Simulation summary

TlGeIrO6 in P-31c
functional: r2SCAN
computed smallest valence-to-conduction band separation at the same k-point: 0.15 eV

La2ZnP in #63
functional: r2SCAN+rVV10
volume per atom: 28.0 Å³/atom

Rb2VF4 in #139
functional: r2SCAN+U
volume per atom: 17.2 Å³/atom

C14H12O2S2 in P-1
functional: r2SCAN+rVV10 shifted to the HSE06 gap
E_onset (direct absorption, α = 1/μm): 4.32 eV
computed absorption threshold measured from the band-gap energy: 0.08 eV
E_onset (direct absorption, α = 10/μm): 4.43 eV
direct absorption coefficient at 589 nm: 0.00 per μm
ideal solar cell efficiency for a 0.5 μm thick absorber with direct absorption only: 0.0 %